DFT results

At the r²SCAN+rVV10 level, the reaction O-H* + HfCp2Me2 → O-Hf(C5H5)2Me* + CH4 (HfCp2Me2 = bis(cyclopentadienyl)dimethylhafnium) at a full inhibitor layer of trimethoxy(propyl)silane (bound by Si(nPr)(OMe)3 + H* → SiC5H13O2* + CH4O; 2.8 per nm²), less one molecule per cell, on amorphous SiO2 with 4.1 OH per nm² (1.45 nm² cell) (remark: one patch of a glass that a learned potential made; the slab has a lower form) shows a TS bond length of the reacting H–C pair of 1.49 angstrom, a TS bond length of the reacting Hf–O pair of 2.47 angstrom, a TS bond length of the reacting O–H pair of 1.10 angstrom and a TS bond length of the reacting Hf–C pair of 2.49 angstrom.
At the ωB97M-V//ωB97X-D3(BJ) level, the gas-phase fragmentation [La(NH2)2]⁺ → [La(NH2)]⁺ + NH2 (remark: not checked against measurements) shows a ΔE_diss(0 K) of 4.30 eV.
According to r²SCAN+rVV10//rev-vdW-DF2, the reaction Rh(Cp)* + O* → Rh* + cyclo[CH(O)CHCHCHCH]* on Rh(111) (remark: this method puts whole depositions too far uphill; the slab's lower magnetic state isn't used) has a reaction energy at infinite separation of the adsorbed species of 1.12 eV.
According to RPBE on rescaled r²SCAN geometries, an isolated 0.9 nm thick (110) slab of tungsten (Im-3m, #229) (4 monolayers) (remark: this method missed its lab check on elements' work functions) has a work function of 4.68 eV.
At the DD-PBE0 on HSE06 geometries level, the (V(Si)–Sb(Si)) defect complex in diamond cubic silicon (charge 0, spin 1/2, about Cs symmetry, nucleus: Si with 3 Si at 2.34 to 2.35 Å, with the most spin) (remark: the ground state is unsure; the isotropic part lacks core polarization) shows a ²⁹Si a_iso of -273 MHz and an anisotropic HF interaction constant b for ²⁹Si (defined by A∥ = a + 2b) of -50.7 MHz.
According to PBEsol on rescaled r²SCAN geometries, a freestanding NW (wire axis ∥ [111], D = 0.63 nm) of titanium nitride (Fm-3m, #225) (Ti12N12 per period, 24 atoms in total) has a g(EF), electronic density of states per atom at the Fermi level of 0.647 states/(eV atom).
According to ωB97M-V/C-PCM//B3LYP-D4, Si-O bond breaking by acid hydrolysis (H3O⁺, aqueous) in the SiF3-OSi(OH)3 cluster model of SiO2 (3 extra explicit H2O, [etchant] = 1 M, associative alternative to the lowest pathway found) (remark: this method missed its lab check; probably too high, as the hydronium must stay beside the bond) has an activation free energy at 25 °C (largest rise from the reactants or any earlier minimum) of 81.3 kJ/mol.
According to r2SCAN, boron nitride (F-43m, #216) has an a-axis lattice constant of 3.610 angstrom. In experiments on it, a = 3.615 Å (cubic (fcc)).
According to binary-encounter-Bethe (BEB) theory on Hartree-Fock orbitals with an ωB97M-V threshold, gaseous GeMe3 (name: trimethylgermanium) (remark: not checked against measurements) has a total electron ionization (EI) cross-section maximum of 12.7 Å² and an electron energy at the ionization cross section maximum of 67 eV.
At the r²SCAN+rVV10 level, (ethylcyclopentadienyl)(pyrrolyl)ruthenium adsorbed on a full inhibitor layer of acetylacetone (enol) (bound by Hacac → C5H7O2* + ½ H2; 2.5 per nm²), less one molecule per cell, on clean ruthenium (0001) surface (1.57 nm² of surface per supercell) (remark: not checked against measurements) shows a non-dissociative adsorption energy (negative if bound) of -1.40 eV.
According to rev-vdW-DF2//PBE0-D3(BJ), the gas-phase reaction CH2CHCHCHCCH → CH2CHCHCCCH + H (remark: not checked against measurements) has a reaction enthalpy ΔrH at T = 298 K of 400.2 kJ/mol.
According to HSE06 on r²SCAN geometries, R3m InGaZnO4 with 11.1% of the Ga atoms replaced by Tl (1.4×10²¹ cm⁻³) (crystalline, Ga and Zn in distinct layers, ordered neutral dopants, lattice constants fixed at pristine r2SCAN values, SOC neglected) (remark: not checked against measurements) has a CB velocity ratio (doped/undoped, corrected for zone folding, at the EF expected for 1 e⁻ per dopant) of 0.95, a spectral weight retained by the unfolded CB at the energy that one electron per dopant would fill it to of 80 %, a Tl-projected weight of the conduction band at the EF expected for one electron per dopant of 17 % and a CB weight on replaced host atom (undoped, at EF for n = N_dopant) of 1.8 %.
At the LDA level, KNbO3 with the perovskite structure (pseudomorphic (001) layer, equibiaxial strain -2%, crystal symmetry P4mm, pseudocubic axis convention a ≤ b) (remark: the same calculation in PBEsol on the r2SCAN+rVV10 structure missed its lab check) shows a clamped-ion permittivity ε∞,a of 5.96, an ε^∞_bb of 5.96 and an optical permittivity ε∞ along c of 4.98.
At the r²SCAN with half a core hole level, the mean spectrum of 8 random O atoms in low-density amorphous InGaZnO4 (5.53 g/cm³) (undefected host, quenched structure no. 4, broadening width 1 eV, energies corrected to reproduce the experimental peak in ZnO) (remark: not checked against measurements; a learned potential made the glass) shows a σ_peak (O K-edge absorption, 1st of 2 peaks) of 0.86 Mb and a σ_abs at O K-edge peak 2 of 2 of 0.97 Mb.
At the r²SCAN on r²SCAN+rVV10 geometries level, a surface Mo atom (bonded to 10 Mo, and to N of the adsorbate; 0.1 Å above the adsorbate-free surface's top heavy atom; one of 3 alike) beside reacted Ta(NMe2)5 (split into C8H24N4Ta (on Mo) and C2H6N (on Mo)) on bare Mo(110) (coverage 0.89 per nm²) (remark: other products may be lower) shows a ground-state partial charge on Mo from Bader analysis of 0.17 e, a Bader charge of Mo with the core hole (hole charge included) of -0.29 e and a spread of initial-state Mo 3d5/2 binding-energy shifts over like sites (maximum minus minimum) of 0.08 eV.
According to HSE06, Ti_Mo–H_ad complex in free-standing monolayer 2H-MoS2 (remark: the same atoms are lower as another defect; a lower bound, as the guest's own compounds aren't counted; not checked against measurements) has an E_f(q = 0) (Mo-rich, Ti from hcp Ti, H from H2 gas) of 0.02 eV and an E_f(q = 0) (S-rich, Ti from hcp Ti, H from H2 gas) of -2.90 eV.
At the r²SCAN on HSE06 geometries level, the (F(i)–B(C)) defect complex in 4H-silicon carbide (4H polytype, charge +1, spin 1/2, on the quasi-cubic site of C, about Cs symmetry, nucleus: Si with 3 C at 1.87 to 1.90 Å and 1 B at 1.92 Å, 1.92 Å from the atom with the most spin, mean of 2 alike) (remark: the isotropic part lacks core polarization) shows a ²⁹Si a_iso of 14.2 MHz and an anisotropic HF interaction constant b for ²⁹Si (defined by A∥ = a + 2b) of -2.74 MHz.
According to ωB97M-V//ωB97X-D3(BJ), the gas-phase ion-pair formation e⁻ + MoCl4(OiPr) → MoCl3(OiPr)⁺ + Cl⁻ + e⁻ (remark: not checked against measurements) has a thermochemical reaction threshold ΔE(0 K) of 6.69 eV.
At the LAK on r²SCAN geometries level, an In atom (neighbours O at 2.13, 2.14, 2.16, 2.23 and 2.23 Å; nearest metal Zn at 3.09 Å; 2.7 Å from the defect) at an O vacancy (charge +1; the missing O was bonded to 4 In; nearest metals In at 2.2 Å, In at 2.3 Å, In at 2.4 Å and In at 2.7 Å) in amorphous phase of In-Ga-Zn-O with 10:1:1 cation stoichiometry (remark: a learned potential made the glass; it may ionize in a larger cell; this form is never the stable one in HSE06) shows a spin-up minus spin-down s-electron count in the atomic PAW sphere of 0.008 electrons, an on-site p spin magnetisation within the PAW radius of 0.000 electrons and a nd↑ − nd↓ in the atom's PAW sphere of 0.000 electrons.
According to HSE06 (partly with r²SCAN force constants) + T-matrix and Boltzmann transport, Mg(Ga) in α-gallium oxide (R-3c, #167) ([defect] = 1×10²⁰ cm⁻³, q = -1, ignoring scattering from mobile carriers) (remark: the same calculation in r2SCAN missed its lab check on dopants that give free carriers; the defect's scattering is probably a little low) has a κL (⊥ c, 300 K) of 13.8 W/m-K and a phonon thermal conductivity parallel to the c-axis at T = 300 K of 15.2 W/m-K.
At the r²SCAN+rVV10 level, an isolated Ir atom on suspended defect-free single-layer h-BN, strained 2% biaxially in tension (adsorption site, 72-atom periodic sheet) shows an ε_HOMO relative to E_vac on the atom's side of -4.98 eV and an energy of the lowest unoccupied state referenced to the atom-side vacuum level of -3.25 eV.
At the r2SCAN level, a Ga atom (bonded to 4 O; 2.28 Å from the defect) at interstitial H (charge -1; as H on metal; nearest metals In at 1.8 Å, In at 2.2 Å, Ga at 2.3 Å, In at 2.6 Å and Ga at 3.5 Å) in amorphous In-Ga oxide (In:Ga = 2:1) (remark: not checked against measurements; a learned potential made the glass; usually not the lowest form at this charge; without the cell's charged background, about 0.2 eV higher per unit of positive charge; with the core hole its sign may differ) shows a Ga 1s binding energy shift in the initial-state approximation, relative to the Ga mean in the pristine film of 0.30 eV and an initial-state ΔBE(Ga 1s) vs. the same atom without the defect of 0.19 eV.
At the PBEsol level, the band of the bend of OH bonded to two Al (the 2nd highest in wavenumber of 3 such; one mode per cell) at the reacting site before the step O-H* + MoOCl4 → O-MoOCl3* + HCl on hydroxylated α-Al2O3(0001), with 15.3 bridging OH per nm² (1.4 nm² cell) (remark: not checked against measurements; less sure, as it couples to atoms that were held) shows an IR intensity per cell with the field normal to the surface of 0.1 km/mol.
According to rev-vdW-DF2//r²SCAN+rVV10, the reaction LaI2* + F* + HI(g) → LaI3* + HF(g) at a top La atom (originally bonded to 9 F) on (0001) LaF3 surface (periodic surface cell, 1.33 nm² in area) (remark: not checked against measurements) has a reaction energy ΔE for taking up the ligand of 0.02 eV.
According to HISS, interstitial H near the interface of HfO2/SiO2 on Si0.5Ge0.5(001) strained to Si (6.7 Å into the Si0.5Ge0.5 from interface 1, the upper (001) face of Si0.5Ge0.5 against SiO2, bonded to 1 Ge + 1 Si at charge +1, bonded to 1 Si at charge -1) (remark: one site in one model; a metastable level in HSE06; includes a wider rearrangement of the stack; its depth differs with its charge; the same calculation in HSE06 missed its lab check) has an Et − Ev (+1/0), Si0.5Ge0.5 of 0.76 eV.
At the r²SCAN+rVV10 level, a free-standing (111) slab of monoclinic (P21/c) Hf0.5Zr0.5O2 with 3 cation layers (layered Hf/Zr ordering, 4 adsorbed H2O per face, 49 Å² surface cell) (remark: not checked against measurements; sensitive to the arrangement of H) shows a layer-averaged cation Bader charge (cation layer 1, numbered from the side with the higher vacuum level) of 2.67 e, a layer-averaged cation Bader charge (cation layer 2, numbered from the side with the higher vacuum level) of 2.67 e and a layer-averaged cation Bader charge (cation layer 3, numbered from the side with the higher vacuum level) of 2.67 e.
According to rev-vdW-DF2//r²SCAN+rVV10, the reaction O-H* + SiCl4 → O-SiCl3* + HCl (first ligand exchange) on hydroxylated anatase TiO2(001), with 4.7 terminal OH per nm² (1.28 nm² cell) (remark: not checked against measurements; a more strongly bound state lies off this path) has an E_ads before reaction (negative = bound) of -0.39 eV.
According to PBE0-D3(BJ)//ωB97X-D3(BJ), gaseous PH2(iPr) (name: isopropylphosphine) (remark: not checked against measurements) has an IP_ad of 8.51 eV.
According to PBE0-D3(BJ), the gas-phase reaction RuCpH(CO)2 → RuCpH(CO) + CO has a d(Ru-C) to the leaving ligand in the reactant of 1.856 angstrom, an overall Wiberg-Mayer bond order between the leaving ligand and the rest of the complex of 1.08, a relaxed stretching force constant of the bond being broken of 353 N/m, a Bader charge of the leaving ligand in the reactant of -0.18 e and a De to unrelaxed fragments of 283 kJ/mol.
At the TASK on r²SCAN geometries level, SnO2 (tetragonal, P42/mnm) with 3.12% H occupancy of the O site (1.7×10²¹ cm⁻³) (periodically repeated neutral dopants, lattice constants fixed at the undoped r2SCAN values, no SOC) (remark: not checked against measurements) shows a valence-band shift ΔEv relative to the undoped crystal, aligned at the host cores of -0.079 eV, a Bloch spectral weight of the VB edge of 94 %, a H contribution to the valence band maximum of 0.0 %, a doping-induced conduction band edge shift (aligned at the host cores) of 0.261 eV, a CBM spectral weight of 92 % and a percentage contribution of hydrogen to the conduction band minimum (CBM) of 2.8 %.
At the PBEsol level, copper at the coincidence interface of rhodium (111) with silicon-terminated 3C-SiC(111) (solute coverage 1 atom per 0.75 nm², 4:3 coincidence cell, 30° rotation, SiC strained 0.7% and 0.7%) (remark: the same calculation in r2SCAN missed its lab check; an idealized interface, with no sites tried inside the SiC; the conductor would break within itself first; includes a transfer of charge that parted faces wouldn't have) shows a Rice-Wang change in work of separation per solute atom, solute on the SiC fracture surface (negative if embrittling) of 0.00 eV.
According to HSE06, Co(i) in zirconia (Pca2_1, #29) (remark: a lower state may be missing; a further charge may be stable; this method missed its lab check) has a lowest stable charge state q of -1 e.